| Crystal | Space group | Method | Lowest q = 0 optical phonon frequency ν_opt (minus sign if imaginary) [1/cm] |
|---|---|---|---|
| AlGaAu₂Ba | I4̄m2, #119 | PET-OMAD-S (machine-learned potential) | 62.30 |